First-principles data

the Nb2Ba2O7 (001) surface in Pnma, No. 62 was studied in r2SCAN+rVV10, where its surface formation energy equals 0.45 J/m^2.
the AlGaCu (110) surface in F-43m, No. 216 was studied in r2SCAN, where its surface formation energy equals 1.27 J/m^2.
the NiP3 (301) surface in Im-3, No. 204 (spin polarisation off) was studied in r2SCAN, where its surface formation energy equals 0.97 J/m^2.
the Re25Ge4 (110) surface in I-43m, No. 217 was studied in r2SCAN, where its surface formation energy equals 2.78 J/m^2.
Within r2SCAN, the Ni4LaSi (201) surface in Cmmm, No. 65 (spin polarisation off) is found to have a surface formation energy of 1.70 J/m^2.
Within r2SCAN, the (112) surface of TiCoGa5 in P4/mmm (no spin) is found to have a surface formation energy of 1.04 J/m^2.
Within r2SCAN, the Ga2ZnTi (112) surface in P42/mmc, No. 131 is found to have a surface formation energy of 1.26 J/m^2.
The (010) surface of KCu4Au4 in Cmmm was studied in r2SCAN+rVV10, where its surface formation energy equals 0.54 J/m^2.
The (20-1) surface of CsSc3S5 in C2/m was studied in r2SCAN+rVV10 (remark: may be polar), where its surface formation energy equals 0.61 J/m^2.
the MnFe2Si (211) surface in P42/mmc, No. 131 was studied in r2SCAN, where its surface formation energy equals 1.72 J/m^2.
the SnNiZr half-Heusler (331) surface (spin polarisation off) was studied in r2SCAN (remark: may be polar), where its surface formation energy equals 2.08 J/m^2.
the Be4HgTe5 (201) surface in P-4m2, No. 115 was studied in r2SCAN+rVV10 (remark: perhaps lowered by a distortion), where its surface formation energy equals 0.50 J/m^2.
Within PBEsol, the (110) surface of Cd3ZnNb4O14 in C2 (remark: may be polar) is found to have a surface formation energy of 1.04 J/m^2.
Within r2SCAN, the Sn5Ga12SiO30 (001) surface in Amm2, No. 38 is found to have a surface formation energy of 1.16 J/m^2.
Within PBEsol, the (331) surface of V2TcSi in F-43m is found to have a surface formation energy of 2.64 J/m^2.
Within r2SCAN, the Hf5PdMg6Br36 (01-12) surface in P321, No. 150 is found to have a surface formation energy of 0.11 J/m^2.
the TaFeBa2O6 (111) surface in P4/mmm, No. 123 was studied in r2SCAN+U, where its surface formation energy equals 1.29 J/m^2.
the CrCuO4 (010) surface in Cmcm, No. 63 was studied in r2SCAN+U+rVV10, where its surface formation energy equals 0.33 J/m^2.
The (001) surface of Mg2Sn7Te10 in P4/mmm was studied in r2SCAN+rVV10, where its surface formation energy equals 0.28 J/m^2.
Within r2SCAN, the CuPt7Lu6 (3-2-12) surface in R-3, No. 148 is found to have a surface formation energy of 1.33 J/m^2.
the Pd7AgO12 (11-2) surface in P2/m, No. 10 was studied in r2SCAN, where its surface formation energy equals 1.28 J/m^2.
the BaO2 (100) surface in Pa-3, No. 205 was studied in r2SCAN+rVV10, where its surface formation energy equals 0.37 J/m^2.
Within r2SCAN+rVV10, the ZnSr2Ge2OSe6 (111) surface in P-421m, No. 113 is found to have a surface formation energy of 0.62 J/m^2.
The (10-1) surface of LiCrF6 in R-3 was studied in r2SCAN+U+rVV10, where its surface formation energy equals 0.22 J/m^2.
The (120) surface of HfZr2Ge in P42/n was studied in PBEsol, where its surface formation energy equals 1.89 J/m^2.
Within r2SCAN, the Tl3TeO3F3 (0001) surface in R3m, No. 160 is found to have a surface formation energy of 0.18 J/m^2.
Within r2SCAN+rVV10, the SbN9 (10-1) surface in P-1, No. 2 is found to have a surface formation energy of 0.24 J/m^2.
Within r2SCAN, the Be2Hg16GdLiSe20 (110) surface in P-4, No. 81 is found to have a surface formation energy of 0.27 J/m^2.
the Pt8OsCo23 (001) surface in Amm2, No. 38 was studied in r2SCAN, where its surface formation energy equals 2.10 J/m^2.
Within r2SCAN, the HfLuLaCaO6 (100) surface in Pc, No. 7 is found to have a surface formation energy of 1.32 J/m^2.
the Re3ZnN6 (10-16) surface in P63/mcm, No. 193 was studied in r2SCAN, where its surface formation energy equals 1.28 J/m^2.
The (111) surface of Heusler Pd2TiAl in Fm-3m was studied in r2SCAN, where its surface formation energy equals 1.77 J/m^2.